Hf₃Ir₂CuAl₃ [P-62m] by PET-OMat-S (machine-learned potential) => modulus of rigidity (Hill average) 73.26 GPa, modulus of elasticity (Hill average) 189.1 GPa, c11 247.3 GPa, c12 96.37 GPa, c13 125.3 GPa, c33 173.8 GPa
Al2TeSe4 [I4/m] by PBEsol+D3(BJ) => modulus of rigidity (Hill average) 28.21 GPa, modulus of elasticity (Hill average) 67.37 GPa, c11 76.36 GPa, c12 9.00 GPa, c13 14.90 GPa, c33 104.9 GPa
Al₅NP₃As [Imm2] by PET-OMat-S (machine-learned potential) => modulus of rigidity (Hill average) 49.24 GPa, modulus of elasticity (Hill average) 124.8 GPa, Poisson's ratio ν_H in the Hill approximation 0.268, empirical Vickers hardness estimate 7.436 GPa, v_L (polycrystal) 7.437 km s⁻¹, aggregate shear-wave velocity V_S 4.190 km s⁻¹
Ag₂AlGaS₄ [I-4] by SevenNet-l3i5+D3(BJ) (machine-learned potential) => modulus of rigidity (Hill average) 14.19 GPa, modulus of elasticity (Hill average) 39.87 GPa, highest Gamma-point phonon wavenumber of the calculated cell 429.2 cm⁻¹, alloy formation enthalpy from the I-42d parent compounds AgGaS₂ and AgAlS₂ 0.734 meV per atom, Poisson's ratio ν_H in the Hill approximation 0.405, v_L (polycrystal) 4.526 km s⁻¹
Zn₄TeSSe₂ [Pm] by Stillinger-Weber (force field) => modulus of rigidity (Hill average) 34.33 GPa, modulus of elasticity (Hill average) 90.08 GPa, highest Gamma-point phonon wavenumber of the calculated cell 415.4 cm⁻¹, alloy formation enthalpy from the Pmc21 parent compounds Zn₂SSe and Zn₂TeSe 26.02 meV per atom, Poisson's ratio ν_H in the Hill approximation 0.312, v_L (polycrystal) 4.965 km s⁻¹
Ge₂CSn₃Si₂ [Cm] by GFN1-xTB (tight binding) => modulus of rigidity (Hill average) 30.00 GPa, modulus of elasticity (Hill average) 80.26 GPa, highest Gamma-point phonon wavenumber of the calculated cell 768.1 cm⁻¹, Poisson's ratio ν_H in the Hill approximation 0.338, empirical Vickers hardness estimate 4.529 GPa, v_L (polycrystal) 4.771 km s⁻¹
Cd₄La₃GdPd₈ [R-3m] by MACE-MPA-0 (machine-learned potential) => modulus of rigidity (Hill average) 25.01 GPa, modulus of elasticity (Hill average) 66.46 GPa, c11 112.7 GPa, c12 56.48 GPa, c13 44.42 GPa, c33 79.59 GPa
Cd₂HgS₃ [Cmc2₁] by PET-OMat-S (machine-learned potential) => modulus of rigidity (Hill average) 16.69 GPa, modulus of elasticity (Hill average) 45.24 GPa, Poisson's ratio ν_H in the Hill approximation 0.355, v_L (polycrystal) 3.687 km s⁻¹, aggregate shear-wave velocity V_S 1.749 km s⁻¹, elastic Debye temperature θ_D 196.6 K
BaSrTiSnO₆ [F-43m] by PBEsol => modulus of rigidity (Hill average) 101.3 GPa, modulus of elasticity (Hill average) 252.9 GPa, highest Gamma-point phonon wavenumber of the calculated cell 784.9 cm⁻¹, Poisson's ratio ν_H in the Hill approximation 0.249, v_L (polycrystal) 6.957 km s⁻¹, aggregate shear-wave velocity V_S 4.024 km s⁻¹
KNaLi₂Ti₂Cr₂Se₈ [C2/m] by SevenNet-0 (machine-learned potential) => modulus of rigidity (Hill average) 23.23 GPa, modulus of elasticity (Hill average) 59.72 GPa, highest Gamma-point phonon wavenumber of the calculated cell 255.4 cm⁻¹, alloy formation enthalpy from the P2/m parent compounds NaLiTiCrSe₄ and KLiTiCrSe₄ 4.245 meV per atom, Poisson's ratio ν_H in the Hill approximation 0.285, v_L (polycrystal) 4.141 km s⁻¹
Co₄P₄Te₃Se [Pc] by HSE06 => modulus of rigidity (Hill average) 105.0 GPa, modulus of elasticity (Hill average) 245.1 GPa, alloy formation enthalpy from the Pbca parent compounds CoPSe and CoPTe 18.64 meV per atom, Poisson's ratio ν_H in the Hill approximation 0.167, v_L (polycrystal) 6.117 km s⁻¹, aggregate shear-wave velocity V_S 3.867 km s⁻¹
GdCuIn [P-62m] by MACE-MPA-0 (machine-learned potential) => modulus of rigidity (Hill average) 31.55 GPa, modulus of elasticity (Hill average) 82.26 GPa, c11 112.5 GPa, c12 37.28 GPa, c13 62.32 GPa, c33 80.63 GPa
GaAlNP [P3m1] by PBEsol => modulus of rigidity (Hill average) 51.11 GPa, modulus of elasticity (Hill average) 132.7 GPa, c11 163.9 GPa, c12 80.21 GPa, c13 62.37 GPa, c33 261.7 GPa
In₅GeSe₃S [Cm] by PET-OMat-S (machine-learned potential) => modulus of rigidity (Hill average) 20.24 GPa, modulus of elasticity (Hill average) 52.07 GPa, highest Gamma-point phonon wavenumber of the calculated cell 183.0 cm⁻¹, Poisson's ratio ν_H in the Hill approximation 0.286, v_L (polycrystal) 3.326 km s⁻¹, aggregate shear-wave velocity V_S 1.820 km s⁻¹
Li₂TlI₃ [P-4m2] by WC => modulus of rigidity (Hill average) 5.24 GPa, modulus of elasticity (Hill average) 14.29 GPa, c11 30.02 GPa, c12 9.13 GPa, c13 12.51 GPa, c33 28.05 GPa
InAlGa₂As₂Sb₂ [Cm] by PBEsol => modulus of rigidity (Hill average) 30.07 GPa, modulus of elasticity (Hill average) 76.56 GPa, highest Gamma-point phonon wavenumber of the calculated cell 326.3 cm⁻¹, alloy formation enthalpy from the Cm parent compounds InAl₃As₂Sb₂ and InGa₃As₂Sb₂ -7.083 meV per atom, Poisson's ratio ν_H in the Hill approximation 0.273, empirical Vickers hardness estimate 4.541 GPa